Simulation summary

Formula, Space group, Case, Method, Remark, Result
cubic Sn3CdS4 (tin cadmium sulfide), P-43m, -, GW (G0W0 from HSE06), -, computed band gap 0.99 eV
LaV2O6, C2/m, +3% biaxial strain in the (010) plane, hybrid DFT (HSE06), -, magnetic moment 0.11 μB/atom
trigonal Sc9Al3O2 (scandium aluminum oxide), P-3m1, "uniaxially strained by -3.6% along [11-20], zero transverse strain", DFT (PBEsol), "doubtful: the average over energy may be far from the value at the Fermi level itself, and can even change the other way", density of states within about 0.4 eV of the Fermi level 0.817 states/eV per atom
monoclinic Hf2S2Se4V, Cm, "biaxial ε∥ = +2%, (001) plane", rev-vdW-DF2, -, volume 22.7 Å³/atom